SnHfPtSe₆, atomically thin sheet | DFT-PBEsol | ionization potential: 5.5 eV
ZrTiO4 (Pmma), (100) surface, 3.9 Å film | r2SCAN0 | ionization potential: 8.8 eV
3R-MoSSe (R3m), atomically thin sheet, 2 layers | DFT (LDA) (remark: doubtful) | ionization potential: 4.7 eV
Sn₄GeSeTe₄(112̄0) slab (R3m), 8.7 Å film | WC | ionization potential: 4.7 eV
Bi₂Sb₂S₃Te₃(010) slab (Cm), 6.2 Å film | DFT-PBE (remark: doubtful: the cell's symmetry or starting geometry may have kept it from a lower structure) | ionization potential: 4.6 eV
AlN(001) slab (Fm3̄m), 16.2 Å film | DFT-PBEsol | ionization potential: 4.8 eV [observed: AlN (P63mc): ionisation energy 9.5 eV (air-exposed epitaxial film, unchanged after sputter and anneal, synchrotron ARUPS)]
ordered Sc₀.₅In₀.₅N(001) slab (I4₁/amd), 4.5 Å film | DFT-PBEsol | ionization potential: 3.8 eV
LiAlS₂(112̄0) slab (R3m), 5.6 Å film | DFT-PBEsol | ionization potential: 6.2 eV
Al₃GaTe₂SeS, atomically thin sheet | DFT-PBE (remark: doubtful) | ionization potential: 5.7 eV
InGaO₃(0001) slab (R3̄), 14.1 Å film | DFT-PBEsol | ionization potential: 6.2 eV
YScN₂(110) slab (P4/mmm), 21.3 Å film | DFT-PBE | ionization potential: 3.2 eV
Cd2PI (P3m1), (11-20) surface, 6.5 Å film | DFT-r2SCAN | ionization potential: 5.5 eV